{"compound": "orthorhombic Ca2SnTe3", "space_group": "Immm", "method": "DFT (PBEsol)", "remark": "doubtful", "average high-frequency dielectric constant": 12.44, "average κ_L at 300 K [W/(m·K)]": 2.825, "mean κ_lat of the monoisotopic crystal at T = 300 K [W/(m·K)]": 2.873, "isotropically averaged refractive index n(λ → ∞)": 3.527}
{"compound": "orthorhombic RbKBr2F2", "space_group": "Cmcm", "method": "DFT (PBEsol)", "average high-frequency dielectric constant": 2.853, "isotropically averaged refractive index n(λ → ∞)": 1.689}
{"compound": "rhombohedral Ba2La4SO7", "space_group": "R3m", "method": "r2SCAN+D4", "average high-frequency dielectric constant": 3.959, "isotropically averaged refractive index n(λ → ∞)": 1.990, "extraordinary minus ordinary refractive index": 0.035}
{"compound": "orthorhombic Rb2Au2Se3S", "space_group": "Amm2", "method": "DFT (PBEsol)", "average high-frequency dielectric constant": 7.337, "isotropically averaged refractive index n(λ → ∞)": 2.709}
{"compound": "orthorhombic KRb3BrCl3F4", "space_group": "Amm2", "method": "DFT (PBEsol)", "average high-frequency dielectric constant": 2.704, "isotropically averaged refractive index n(λ → ∞)": 1.644}
{"compound": "tetragonal Cs4RbCuO2Te", "space_group": "P4/mmm", "system": "on the lattice of Cs4RbCuO2Se", "method": "r2SCAN+D4", "remark": "doubtful", "average high-frequency dielectric constant": 3.506, "isotropically averaged refractive index n(λ → ∞)": 1.872}
{"compound": "tetragonal Rb2SeCl4Br2", "space_group": "I4/mmm", "method": "DFT (PBEsol)", "average high-frequency dielectric constant": 3.938, "isotropically averaged refractive index n(λ → ∞)": 1.984, "extraordinary minus ordinary refractive index": 0.139}
{"compound": "CdCN2", "space_group": "I-42d", "system": "on the lattice of ZnCN2", "method": "DFT (PBEsol)", "remark": "doubtful: a control may not isolate what it is meant to, or may not be quite as described", "average high-frequency dielectric constant": 4.311}